Computed values

Crystal; Case; Theory; Remark; Transition-state energy relative to the gas-phase reactant [eV]
dissociation of adsorbed N₂H₄ into 2 adsorbed NH₂ on Mo(110) with 1.7 preadsorbed C₆H₆ per nm²; 1.75 nm² cell; RPBE//rev-vdW-DF2; any barrier to entering the layer is left out; -0.19
reaction Ru(C6H6)(tmm)* → Ru(tmm)* + C6H6* on Ru(0001) precovered with 7.5 NH per nm²; 1.59 nm² cell, tmm: trimethylenemethane; RPBE//rev-vdW-DF2; "the layer has a lower arrangement that the search missed; the path may rise further; any barrier to entering the layer is left out; only an estimate, as no saddle converged"; 2.25